Compound & Symmetry & Case & lab value & Theory & Remark & Result \\
\hline
Bi$_8$Te$_3$ & No. 166 & - & - & r2SCAN+rVV10 & - & energy of the cheapest swap of two unlike atoms 0.11 eV \\
Ba3SrNb2O9 & P-3m1 & - & - & r2SCAN meta-GGA & - & theoretical band gap 3.44 eV \\
alpha-CuInSe$_2$ & - & - & band gap 1.02 eV (chalcopyrite, approximate) & HSE06 hybrid DFT & - & theoretical band gap 0.77 eV \\
Na$_7$Sr$_8$Mn$_8$FeH$_{48}$ & No. 1 & (1$\bar{1}$0) facet & - & r2SCAN meta-GGA & may be polar & surface energy 0.39 J/m² \\
VRhP & No. 62 & - & - & r2SCAN meta-GGA & - & density 7.71 g/cm³; energy above competing phases -52 meV/atom; cohesive energy 5.41 eV/atom \\
Pb$_2$P$_2$Se$_6$ & No. 14 & - & band gap 1.88 eV (monoclinic, indirect) & r2SCAN+rVV10 & - & theoretical band gap 1.91 eV \\
BaSr$_{11}$Lu$_{24}$O$_{48}$ & No. 44 & - & - & HSE06 hybrid DFT & - & theoretical band gap 4.68 eV \\
Na2MgBr4 & Cmmm & (001) surface & - & r2SCAN+rVV10 & - & surface energy 0.30 J/m² \\
ZrCu$_6$Si$_2$ & No. 123 & (112) facet & - & RPBE & - & adsorption energy of CO by RPBE -0.86 eV; adsorption energy of COOH by RPBE -0.81 eV; adsorption energy of CO less that of COOH by RPBE -0.06 eV \\
NaGeNbO$_5$ & No. 14 & (100) facet & - & r2SCAN+rVV10 & about 1.5 eV less on a face of like energy & semilocal electron affinity 5.77 eV; semilocal ionisation energy 9.54 eV \\
Mg6HfS8 & Fm-3m & - & - & r2SCAN meta-GGA & - & volume 18.9 Å³ per atom \\
V$_2$TeO$_6$ & No. 136 & - & - & HSE06 hybrid DFT & - & net magnetic moment 0.00 μB per atom \\
MnFe$_3$Al$_4$ & No. 123 & (110) facet & - & r2SCAN meta-GGA & - & surface energy 1.83 J/m² \\
Pt$_7$Ge & No. 225 & - & - & r2SCAN meta-GGA & - & shear modulus 46 GPa; Young's modulus 130 GPa \\
Zr4Fe4Ge7 & I4/mmm & - & - & r2SCAN meta-GGA & - & density 7.73 g/cm³; energy above competing phases 0 meV/atom; cohesive energy 5.08 eV/atom; states at Fermi level 0.45 per eV per atom \\
Nd$_3$Ag$_4$Sn$_4$ & No. 71 & (011) facet, slab: large & - & r2SCAN meta-GGA & - & adsorption energy of Cl by r2SCAN -1.91 eV \\
Be4Te3Se & P-4m2 & - & - & r2SCAN meta-GGA & - & shear modulus 45 GPa; Young's modulus 110 GPa \\
Ca2InN & Cmcm & neutral In vacancy, In-rich & - & DFT-LDA & - & formation energy 1.38 eV \\
Ho3AlN & Pm-3m & (110) surface & - & r2SCAN meta-GGA & - & surface energy 1.53 J/m² \\
LaAlS$_3$ & No. 62 & gap: HSE06, wavelength: 589, thickness: 500 & - & an independent-particle absorption spectrum (r2SCAN+rVV10, shifted to HSE06's gap) & - & theoretical height of the onset of absorption above the band gap 1.14 eV; refractive index at 589 nm 2.85; birefringence at 589 nm 0.047 \\
Sc$_3$InO & No. 221 & (111) facet & - & r2SCAN meta-GGA & - & surface energy 1.26 J/m² \\
ordered MnSn$_{0.0625}$Si$_{0.9375}$O$_3$ & No. 1 & - & - & r2SCAN+U & - & theoretical band gap 2.35 eV \\
Sm$_2$ZnSb$_4$ & No. 115 & - & - & r2SCAN+rVV10 & - & density 7.59 g/cm³; energy above competing phases -14 meV/atom; states at Fermi level 0.32 per eV per atom \\
antiperovskite MgCo3C & Pm-3m & - & - & r2SCAN meta-GGA & - & shear modulus 107 GPa; Young's modulus 268 GPa \\